A (101) slab of CuAl2-type CrSb2 (thickness t = 8.5 Å) was studied in r2SCAN (remark: doubtful: it includes the strain energy of another functional's geometry), where its E_surf equals 0.4 J/m².

Within PET-MAD-S 1.6 (machine-learned potential), a (11-20) slab of ordered Sc0.5Al0.5N in P-6m2 (thickness t = 5.2 Å) is found to have an E_surf of 1.6 J/m².

Within LDA, the (11-20) surface of TiNiSi4 in R-3m (7.3 Å film) (remark: doubtful: it includes the strain energy of another functional's geometry) is found to have an E_surf of 1.8 J/m².

Within AM05, a (11-20) slab of ordered Hf0.5Zr0.5 in P-6m2 (thickness t = 6.3 Å) is found to have an E_surf of 2.1 J/m².

The (110) surface of NiCuZn2 in P4/mmm (5.8 Å film) was studied in MACE-MPA-0 (machine-learned potential), where its E_surf equals 1.3 J/m².

Within PBEsol, a (110) slab of LiNi2Sn in Fm-3m (thickness t = 10.6 Å) (remark: doubtful: it includes the strain energy of another functional's geometry) is found to have an E_surf of 1.2 J/m².

Within SCAN, a (111) slab of vacancy-ordered double perovskite Rb2TiCl6 in Fm-3m (thickness t = 5.9 Å) (remark: doubtful: it includes the strain energy of another functional's geometry) is found to have an E_surf of 0.1 J/m².

A (11-20) slab of ordered PbS0.5Se0.5 in P3m1 (thickness t = 5.0 Å) was studied in r2SCAN (remark: doubtful: it includes the strain energy of another functional's geometry), where its E_surf equals 0.2 J/m².

Within MACE-MPA-0 (machine-learned potential), a (10-10) slab of ThNiIn in P-62m (thickness t = 18.8 Å) is found to have an E_surf of 1.2 J/m².

Within WC, the (111) surface of purple plague (AuAl2) in Fm-3m (6.9 Å film) (remark: doubtful: it includes the strain energy of another functional's geometry) is found to have an E_surf of 1.2 J/m².

Within PBE, a (11-20) slab of BaCO3 in R3m (thickness t = 10.8 Å) is found to have an E_surf of 0.4 J/m².

Within MACE-MPA-0 (machine-learned potential), a (110) slab of zircon-type HfSiO4 (thickness t = 11.6 Å) is found to have an E_surf of 1.2 J/m².

A (10-10) slab of PbCdTe2 in R-3m (thickness t = 6.5 Å) was studied in PBE, where its E_surf equals 0.2 J/m².

The (100) surface of β-Ga2O3 in C2/m (12.1 Å film) was studied in PBE, where its E_surf equals 0.5 J/m².

A (001) slab of PtGe2 in Pnnm (thickness t = 5.8 Å) was studied in PBEsol, where its E_surf equals 1.1 J/m².

Within LDA, a (010) slab of HfZrNbN3 in Imm2 (thickness t = 9.0 Å) (remark: doubtful: it includes the strain energy of another functional's geometry) is found to have an E_surf of 2.0 J/m².

Within LDA, the (010) surface of TiTaNbMo3 in Cmm2 (6.8 Å film) is found to have an E_surf of 2.8 J/m².

Within PBE, a (11-20) slab of ordered NiAs0.5Sb0.5 in P-6m2 (thickness t = 9.4 Å) (remark: doubtful: it includes the strain energy of another functional's geometry) is found to have an E_surf of 0.9 J/m².

Within PBE, a (100) slab of YAgTe2 in P-42_1m (thickness t = 13.8 Å) (remark: doubtful: it includes the strain energy of another functional's geometry) is found to have an E_surf of 0.4 J/m².

A (11-20) slab of HfSiC2 in P3m1 (thickness t = 6.7 Å) was studied in PET-OMAD-S (machine-learned potential), where its E_surf equals 1.5 J/m².

The (100) surface of MgCdZnO3 in P21/m (16.4 Å film) was studied in SevenNet-l3i5+D3(BJ) (machine-learned potential), where its E_surf equals 1.9 J/m².

Within LDA, the (110) surface of TiFe in Pm-3m (8.2 Å film) (remark: doubtful: it includes the strain energy of another functional's geometry) is found to have an E_surf of 3.0 J/m².

A (010) slab of VTiSi2 in Cmmm (thickness t = 6.3 Å) was studied in PBEsol, where its E_surf equals 1.5 J/m².

In experiments on Si3N4 (phase not stated), the mean surface energy is 1.8 J/m² (powder, clean, not oxidised). Within LDA, a (0001) slab of β-Si3N4 (thickness t = 7.3 Å) (remark: doubtful: it includes the strain energy of another functional's geometry) is found to have an E_surf of 3.1 J/m².

Within SevenNet-0 (machine-learned potential), a (100) slab of ferroelectric orthorhombic HfO2 (thickness t = 10.4 Å) is found to have an E_surf of 1.1 J/m².

Within PBE+D4, the (010) surface of Ca2GaSb in Amm2 (6.9 Å film) (remark: doubtful: it includes the strain energy of another functional's geometry) is found to have an E_surf of 0.8 J/m².

A (100) slab of PtNiGeSi in P2_1 (thickness t = 9.7 Å) was studied in r2SCAN (remark: doubtful: it includes the strain energy of another functional's geometry), where its E_surf equals 0.7 J/m².

A (10-10) slab of w-BN (thickness t = 4.4 Å) was studied in LDA (remark: doubtful: it includes the strain energy of another functional's geometry), where its E_surf equals 0.5 J/m².

A (11-20) slab of ordered ZnSe0.2Te0.8 in R3m (thickness t = 8.5 Å) was studied in r2SCAN+D3(BJ) (remark: doubtful: it includes the strain energy of another functional's geometry), where its E_surf equals 0.4 J/m².

The (010) surface of TaNb3O8 in Cmmm (10.4 Å film) was studied in PBEsol, where its E_surf equals 1.1 J/m².

Within PET-OMat-S (machine-learned potential), a (11-20) slab of RuIrSi4 in R-3m (thickness t = 4.0 Å) is found to have an E_surf of 1.2 J/m².

A (100) slab of argutite (GeO2) (thickness t = 15.6 Å) was studied in LDA, where its E_surf equals 1.3 J/m².